First-principles data

At the PBE level, CuPt-ordered InGaAs₂ ((0001) in-plane biaxial strain of +0.5%) shows a strain perpendicular to the (0001) plane of -0.245 %.
According to PBE, ZnLa₂P₂Te (P6̄m2) ((0001) in-plane biaxial strain of +1.5%) has a strain perpendicular to the (0001) plane of -1.226 %.